Compound, Symmetry, System, Functional, Remark, E_f [eV]
La₂AgZn₃Ga₄, "P4̄m2, #115", "neutral zinc monovacancy (V(Zn)) (5-fold site), 30-atom host supercell, chemical potentials taken from the elemental phases", SOGGA, doubtful: it includes the strain energy of another functional's geometry, 1.47